Formula; Space group; Method; Result
V2CrGe6; C222, orthorhombic; r²SCAN; "plasma frequency 2.52 eV; rms Fermi velocity 3.95 ×10⁵ m/s; resistivity times mean free path 34.1 ×10⁻¹⁶ Ω m²; lowest plasma frequency 2.32 eV; highest plasma frequency 2.76 eV; resistivity times mean free path along best axis 32.8 ×10⁻¹⁶ Ω m²"
CsCl-type RhIn; Pm-3m, cubic; r²SCAN; "plasma frequency 5.09 eV; rms Fermi velocity 4.75 ×10⁵ m/s; resistivity times mean free path 13.3 ×10⁻¹⁶ Ω m²"
Y5ZrAg4; P4/mmm, tetragonal; r²SCAN; "plasma frequency 3.15 eV; rms Fermi velocity 3.69 ×10⁵ m/s; resistivity times mean free path 20.0 ×10⁻¹⁶ Ω m²; lowest plasma frequency 2.22 eV; highest plasma frequency 3.53 eV; resistivity times mean free path along best axis 16.5 ×10⁻¹⁶ Ω m²"
Sc3Ag2Ga; P4/mmm, tetragonal; r²SCAN; "plasma frequency 3.86 eV; rms Fermi velocity 4.26 ×10⁵ m/s; resistivity times mean free path 15.0 ×10⁻¹⁶ Ω m²; lowest plasma frequency 3.23 eV; highest plasma frequency 4.14 eV; resistivity times mean free path along best axis 13.5 ×10⁻¹⁶ Ω m²"
Rb3MnNp2Te6; C2/m, monoclinic; r2SCAN+rVV10; "plasma frequency 0.95 eV; rms Fermi velocity 2.44 ×10⁵ m/s; resistivity times mean free path 149 ×10⁻¹⁶ Ω m²; lowest plasma frequency 0.10 eV; highest plasma frequency 1.17 eV; resistivity times mean free path along best axis 98.1 ×10⁻¹⁶ Ω m²"
CaLa2Pd; Pnma, orthorhombic; r²SCAN; "plasma frequency 1.88 eV; rms Fermi velocity 2.52 ×10⁵ m/s; resistivity times mean free path 37.4 ×10⁻¹⁶ Ω m²; lowest plasma frequency 1.73 eV; highest plasma frequency 2.00 eV; resistivity times mean free path along best axis 32.5 ×10⁻¹⁶ Ω m²"
La12SnSi5; Immm, orthorhombic; r²SCAN; "plasma frequency 1.06 eV; rms Fermi velocity 1.39 ×10⁵ m/s; resistivity times mean free path 66.9 ×10⁻¹⁶ Ω m²; lowest plasma frequency 1.00 eV; highest plasma frequency 1.14 eV; resistivity times mean free path along best axis 59.8 ×10⁻¹⁶ Ω m²"
K2CuCoF6; P4/mmm, tetragonal; r2SCAN+U; "plasma frequency 1.49 eV; rms Fermi velocity 3.32 ×10⁵ m/s; resistivity times mean free path 75.6 ×10⁻¹⁶ Ω m²; lowest plasma frequency 0.20 eV; highest plasma frequency 1.82 eV; resistivity times mean free path along best axis 50.8 ×10⁻¹⁶ Ω m²"